DFT results

- a-InGaZnO$_4$ cooled at a rate of 270 × 10¹² K/s, Zn atom (bonded to 4 O; 2.39 Å from the defect) at an O vacancy (charge +2; the missing O was bonded to 1 In, 1 Ga and 1 Zn; nearest metals Ga at 1.7 Å, Zn at 2.4 Å, In at 2.9 Å, Zn at 3.1 Å and In at 3.6 Å): r2SCAN meta-GGA (remark: not checked against measurements; a learned potential made the glass; the structure isn't a minimum in HSE06; without the cell's charged background, about 0.2 eV higher per unit of positive charge; with the core hole its sign may differ) initial-state Zn 1s binding-energy shift (relative to its element's mean in the defect-free film) 0.80 eV, initial-state Zn 1s binding-energy shift (relative to the same atom without the defect) 0.80 eV